{"formula": "Al", "sg": "Fm-3m", "case": "Mn on Al's site next to a vacancy of Al, in the lowest form on its migration path", "xc": "RPBE", "remark": "a rival form or path lies close; the same calculation in PBEsol missed its lab check", "lowest eigenvalue of the elastic dipole tensor (positive for lattice expansion) [eV]": -6.2, "second-largest principal component of the elastic dipole tensor (positive if the defect expands the lattice) [eV]": -6.2, "maximum eigenvalue of the elastic dipole tensor Pij (positive = expansive) [eV]": -5.7}
{"formula": "InGaZnO4 (IGZO)", "sg": "P2/m", "case": "v_In-Sn_In complex, cation-ordered cell, minimum-energy defect configuration for every charge state", "xc": "HSEsol", "remark": "not checked against measurements", "lowest diagonal component of the elastic dipole tensor in its principal axes, for charge state -2 and a Fermi level at the valence band edge (positive if it swells the crystal) [eV]": -3.8, "intermediate principal value of the elastic dipole tensor (positive = expansive) for charge state -2, Fermi level at the VBM [eV]": -1.3, "highest principal component of the elastic dipole tensor, P_max (charge state -2, Fermi level at the valence band maximum, positive for expansion of the host) [eV]": -0.1}
{"formula": "sapphire (alumina)", "case": "v_O-C_O complex, lowest formation energy configuration for each q", "xc": "DFT-HSE06", "remark": "not checked against measurements", "lowest diagonal component of the elastic dipole tensor in its principal axes, for charge state +2 and a Fermi level at the valence band edge (positive if it swells the crystal) [eV]": -0.8, "intermediate principal value of the elastic dipole tensor (positive = expansive) for charge state +2, Fermi level at the VBM [eV]": 6.0, "highest principal component of the elastic dipole tensor, P_max (charge state +2, Fermi level at the valence band maximum, positive for expansion of the host) [eV]": 15.8}
{"formula": "MgO", "sg": "Fm-3m", "case": "interstitial B, in the lowest form on its migration path", "xc": "DFT-HSE06", "remark": "the supercell may bias an open shell's anisotropy; not checked against measurements", "lowest diagonal component of the elastic dipole tensor in its principal axes, for charge state -1 and a Fermi level at the valence band edge (positive if it swells the crystal) [eV]": 25.6, "intermediate principal value of the elastic dipole tensor (positive = expansive) for charge state -1, Fermi level at the VBM [eV]": 25.6, "highest principal component of the elastic dipole tensor, P_max (charge state -1, Fermi level at the valence band maximum, positive for expansion of the host) [eV]": 26.8}
{"formula": "o-hafnium oxide", "sg": "Pca21", "case": "N_O-F_O complex, lowest formation energy configuration for each q", "xc": "DD-r2SCAN", "remark": "not checked against measurements", "lowest diagonal component of the elastic dipole tensor in its principal axes, for charge state -2 and a Fermi level at the valence band edge (positive if it swells the crystal) [eV]": 2.1, "intermediate principal value of the elastic dipole tensor (positive = expansive) for charge state -2, Fermi level at the VBM [eV]": 10.5, "highest principal component of the elastic dipole tensor, P_max (charge state -2, Fermi level at the valence band maximum, positive for expansion of the host) [eV]": 22.4}
{"formula": "C54 titanium disilicide", "sg": "Fddd", "case": "S_Ti", "xc": "DFT-r2SCAN", "remark": "not checked against measurements", "lowest eigenvalue of the elastic dipole tensor (positive for lattice expansion) [eV]": 6.0, "second-largest principal component of the elastic dipole tensor (positive if the defect expands the lattice) [eV]": 10.2, "maximum eigenvalue of the elastic dipole tensor Pij (positive = expansive) [eV]": 10.7}
{"formula": "monoclinic zirconia", "case": "Ti_Zr, lowest formation energy configuration for each q", "xc": "DFT-r2SCAN", "remark": "the supercell may bias an open shell's anisotropy; not checked against measurements", "lowest diagonal component of the elastic dipole tensor in its principal axes, for charge state -1 and a Fermi level at the valence band edge (positive if it swells the crystal) [eV]": -6.1, "intermediate principal value of the elastic dipole tensor (positive = expansive) for charge state -1, Fermi level at the VBM [eV]": -4.1, "highest principal component of the elastic dipole tensor, P_max (charge state -1, Fermi level at the valence band maximum, positive for expansion of the host) [eV]": 0.3}
{"formula": "c-indium oxide", "case": "Ge_In, lowest formation energy configuration for each q", "xc": "DFT-r2SCAN", "remark": "not checked against measurements", "lowest diagonal component of the elastic dipole tensor in its principal axes, for charge state +1 and a Fermi level at the valence band edge (positive if it swells the crystal) [eV]": -12.1, "intermediate principal value of the elastic dipole tensor (positive = expansive) for charge state +1, Fermi level at the VBM [eV]": -12.1, "highest principal component of the elastic dipole tensor, P_max (charge state +1, Fermi level at the valence band maximum, positive for expansion of the host) [eV]": -8.2}